r2SCAN+U+rVV10 predicts that trigonal cesium barium manganese iodide (CsBaMn2I8) (space group P-3, No. 147) has a mean atoms-in-molecules (AIM) charge on Cs of 0.87 e, a mean atoms-in-molecules (AIM) charge on Ba of 1.52 e, a mean atoms-in-molecules (AIM) charge on Mn of 1.16 e and a mean atoms-in-molecules (AIM) charge on I of -0.59 e.

r²SCAN gives monoclinic intermetallic Ba2Zn3Al (space group Cm, No. 8) a mean atoms-in-molecules (AIM) charge on Ba of 1.13 e, a mean atoms-in-molecules (AIM) charge on Zn of -0.76 e and a mean atoms-in-molecules (AIM) charge on Al of 0.01 e.

r2SCAN+rVV10 predicts that tetragonal Rb2SbBr5 (space group I4mm, No. 107) has a mean atoms-in-molecules (AIM) charge on Rb of 0.87 e, a mean atoms-in-molecules (AIM) charge on Sb of 1.36 e and a mean atoms-in-molecules (AIM) charge on Br of -0.62 e.

r2SCAN+rVV10 gives trigonal HfGeCl6 (space group P-31c, No. 163) a mean atoms-in-molecules (AIM) charge on Hf of 2.47 e, a mean atoms-in-molecules (AIM) charge on Ge of 1.21 e and a mean atoms-in-molecules (AIM) charge on Cl of -0.61 e.